Simulation summary

crystal  space group  method  result
monoclinic CoAg3F6  #14  r²SCAN+U  avg. Bader charge (Ag) 0.81 e; avg. Bader charge (Co) 1.95 e; avg. Bader charge (F) -0.73 e
monoclinic MoTi2  #12  DFT-r2SCAN  avg. Bader charge (Ti) 0.83 e; avg. Bader charge (Mo) -1.65 e